Computed values

| formula | space group | method | isotropic Eliashberg Tc [K] | measured |
|---|---|---|---|---|
| Ga4La | I4/mmm | isotropic Eliashberg theory in PBEsol | 0.5 | - |
| Nb2Ti | P-3m1 | isotropic Eliashberg theory in r2SCAN | 18.2 | Nb2Ti (Im-3m): superconducting temperature 9.3 K |
| Ba2GeRh | Amm2 | isotropic Eliashberg theory in PBEsol | 2.2 | - |
| As2RhRu | Pmn21 | isotropic Eliashberg theory in PBEsol | 0.8 | - |